First-principles data

Compound	System	Theory	Remark	Removal energy at the easiest site found, with any ligands taken from the surface [eV]
surface formed by adsorbing HCl on bare InP(110) at an areal density of 6.1 nm⁻²	removal of one surface atom as InCl3(g), 1.47 nm² surface cell	HSE06//r²SCAN+rVV10	not checked against measurements; a rebuilt layer, which a real surface needn't reach; an upper bound	2.71
Cl-terminated Si0.5Ge0.5(100)-(2×1) (one Cl per dimer atom) after adsorption of 1.6 O atoms/nm²	removal of one surface atom as GeO(g), 1.23 nm² surface cell	r²SCAN+rVV10	not checked against measurements; a rebuilt layer, which a real surface needn't reach; an upper bound; one random arrangement of the alloy	4.46
initially bare Si(100), with buckled dimers (p(2×2)), after adsorbing 3.4 H per nm²	removal of one surface atom as SiH(g), 1.18 nm² cell	r²SCAN+rVV10	not checked against measurements; an upper bound	6.75
copper (110) surface, bare before adsorption, with 5.6 × 10¹⁴ I atoms/cm² adsorbed	removal of one surface atom as Cu(g), 0.72 nm² surface cell	rev-vdW-DF2//r²SCAN+rVV10	not checked against measurements; an upper bound	3.68
tungsten (110) surface, bare before adsorption, with 10.6 × 10¹⁴ O atoms/cm² adsorbed	removal of one surface atom as WO3(g), 0.85 nm² surface cell	r²SCAN+rVV10	not checked against measurements; an upper bound	11.43
rearranged configuration of clean monoclinic HfO2(001) after Cl-for-O substitution (2.8 O nm⁻², 2 Cl per O)	removal of one surface atom as HfCl4(g), 1.05 nm² surface cell	RPBE//r²SCAN+rVV10	not checked against measurements; a rebuilt layer, which a real surface needn't reach; an upper bound	1.96
surface formed by adsorbing HBr on bare MgO(100) at an areal density of 2.8 nm⁻²	removal of one surface atom as H2O(g), 1.41 nm² surface cell	RPBE//r²SCAN+rVV10	not checked against measurements; a rebuilt layer, which a real surface needn't reach; an upper bound	1.19
initially bare Al(111), after adsorbing 4.8 O per nm²	removal of one surface atom as Al(g), 0.83 nm² cell	RPBE//r²SCAN+rVV10	not checked against measurements; an upper bound	3.99
HBr-adsorbed Ge(100) (θ = 6.3 HBr/nm², clean starting surface: p(2×2), buckled dimers)	removal of one surface atom as GeBr2(g), 1.28 nm² surface cell	HSE06//r²SCAN+rVV10	not checked against measurements; a rebuilt layer, which a real surface needn't reach; an upper bound	1.40
reorganized amorphous SiO2 surface with free OH sites after HF adsorption to a coverage of 5.5 nm⁻²	removal of one surface atom as H2O(g), 1.45 nm² surface cell	HSE06//r²SCAN+rVV10	not checked against measurements; a rebuilt layer, which a real surface needn't reach; an upper bound; one patch of a glass that a learned potential made	0.22
initially clean TiN(100) after adsorption of 11.2 H atoms per nm²	removal of one surface atom as TiH(g), 0.71 nm² surface cell	rev-vdW-DF2//r²SCAN+rVV10	not checked against measurements; a rebuilt layer, which a real surface needn't reach; an upper bound	7.85
initially bare Mo(110), after adsorbing 4.8 F per nm²	removal of one surface atom as Mo(g), 0.84 nm² cell	RPBE//r²SCAN+rVV10	not checked against measurements; an upper bound	5.53
β-Si3N4(0001) with 6.0 NH2 and 6.0 NH per nm², after adsorbing 2.7 HCl per nm²	removal of one surface atom as NH3(g), 1.50 nm² cell	rev-vdW-DF2//r²SCAN+rVV10	not checked against measurements; an upper bound	1.08
AlN(10-10), with one OH on each top Al and one H on each top N, after replacing 6.5 OH per nm² by Cl	removal of one surface atom as AlCl3(g), 0.93 nm² surface cell	rev-vdW-DF2//r²SCAN+rVV10	not checked against measurements; an upper bound; the starting surface has a lower form	6.00
initially bare Rh(100), after adsorbing 20.9 O per nm²	removal of one surface atom as Rh(g), 1.15 nm² cell	RPBE//r²SCAN+rVV10	not checked against measurements; a rebuilt layer, which a real surface needn't reach; an upper bound; its electronic state is in doubt; r2SCAN+rVV10's magnetism here may be an artefact; this coverage is unstable against its neighbours, or a lower structure was missed	5.16
rearranged form of amorphous InGaZnO4 with OH, after adsorbing 5.2 HF per nm²	removal of one surface atom as GaF3(g), 1.16 nm² cell	HSE06//r²SCAN+rVV10	not checked against measurements; a rebuilt layer, which a real surface needn't reach; an upper bound; one patch of a glass that a learned potential made	4.01
HF-treated bixbyite Y2O3(111) (bare before treatment, 6.2 HF/nm² adsorbed)	removal of one surface atom as YF3(g), 1.94 nm² surface cell	rev-vdW-DF2//r²SCAN+rVV10	not checked against measurements; a rebuilt layer, which a real surface needn't reach; an upper bound	6.16
initially clean RuAl(110) after adsorption of 23.9 F atoms per nm²	removal of one surface atom as Ru(g), 1.00 nm² surface cell	r²SCAN+rVV10	not checked against measurements; a rebuilt layer, which a real surface needn't reach; an upper bound; r2SCAN+rVV10's magnetism here may be an artefact	6.32
ruthenium (0001) surface, bare before adsorption, with 15.9 × 10¹⁴ Br atoms/cm² adsorbed	removal of one surface atom as RuBr4(g), 0.76 nm² surface cell	r²SCAN+rVV10	not checked against measurements; a rebuilt layer, which a real surface needn't reach; an upper bound; r2SCAN+rVV10's magnetism here may be an artefact	2.64
HCl-covered rutile TiO2(110) (5.2 HCl/nm², initially bare)	removal of one surface atom as TiCl4(g), 1.15 nm² surface cell	RPBE//r²SCAN+rVV10	not checked against measurements; a rebuilt layer, which a real surface needn't reach; an upper bound; sensitive to the slab's thickness	-0.07
iridium (111) surface, bare before adsorption, with 3.9 × 10¹⁴ Br atoms/cm² adsorbed	removal of one surface atom as Ir(g), 0.76 nm² surface cell	r²SCAN+rVV10	not checked against measurements; an upper bound	8.48
initially adsorbate-free β-Ga2O3(010) surface in a rearranged configuration, at an adsorbed HF loading of 2.9/nm²	removal of one surface atom as GaF3(g), 1.37 nm² surface cell	HSE06//r²SCAN+rVV10	not checked against measurements; a rebuilt layer, which a real surface needn't reach; an upper bound	4.65
surface-fluorinated rutile-type SnO2(110) with initial F densities of 4.7 nm⁻² (terminal) and 4.7 nm⁻² (bridging), after HF adsorption to 1.6 nm⁻²	removal of one surface atom as SnF4(g), 1.29 nm² surface cell	HSE06//r²SCAN+rVV10	not checked against measurements; an upper bound; sensitive to the slab's thickness	3.10
monolayer MoS2 with 5.7 F per nm² adsorbed	removal of one surface atom as SF4(g), 1.40 nm² surface cell	RPBE//r²SCAN+rVV10	not checked against measurements; a rebuilt layer, which a real surface needn't reach; an upper bound; its electronic state is in doubt	1.37
originally bare GaN(10-10) in which 2.0 N per nm² were replaced by 3 Cl apiece	removal of one surface atom as GaCl3(g), 0.99 nm² surface cell	HSE06//r²SCAN+rVV10	not checked against measurements; an upper bound	4.21